Computed values

Q: What does r2SCAN+rVV10 give for In_4 cluster on the clean W-terminated WC(0001) surface (most stable horizontal arrangement)?
A: The shortest In-In distance in the cluster is 2.98 angstrom, the closest contact with a surface W atom is 2.80 angstrom, the sum of the Bader charges of the cluster atoms is 0.22 e, the Hirshfeld net spin population N↑ − N↓ of the cluster is 0.0 μ_B and the E_adh (vs. isolated cluster at its as-adsorbed geometry, positive if bound) is 9.61 eV.